## tetragonal NbAs(103) on an orthorhombic Ag₂SeO₄(111) substrate
r2SCAN+rVV10 results
remark: this method failed a lab check: work of separation
work of separation per unit area: 1.13 J/m²

## cubic PbS(111) on an orthorhombic Y₃TaO₇(110) substrate
r2SCAN+rVV10 results
work of separation per unit area: 0.75 J/m²
shortest nearest-neighbor distance across the interface: 2.20 angstrom
interfacial dipole: -0.79 eV